First-principles data

dissociative electron ionisation of an isolated WOF$_{2}$ molecule into WOF⁺, atomic fluorine and 2 outgoing electrons was studied in B2GP-PLYP-D3(BJ)//ωB97X-D3(BJ) (remark: not checked against measurements), where its thermochemical threshold energy at 0 K equals 14.88 eV. Within CCSD(T)//ωB97X-D3(BJ), the gas-phase dissociative electron attachment e⁻ + GaMe3(NH3) → GaMe3⁻ + NH3 (remark: not checked against measurements) is found to have a thermochemical threshold energy at 0 K of 0.81 eV. Within B2GP-PLYP-D3(BJ)//ωB97X-D3(BJ), the gas-phase ion-pair formation e⁻ + nPrNH2 → CH3CH2CH2NH⁺ (rearranged) + H⁻ + e⁻ (parent molecule: propylamine) (remark: not checked against measurements) is found to have a thermochemical threshold energy at 0 K of 8.79 eV. Within r2SCAN-D4//ωB97X-D3(BJ), the gas-phase dissociative ionization e⁻ + IrO(OH)2 → Ir(OH)2⁺ + O + 2 e⁻ (remark: not checked against measurements; includes a large, rough spin-orbit shift) is found to have a thermochemical threshold energy at 0 K of 13.77 eV.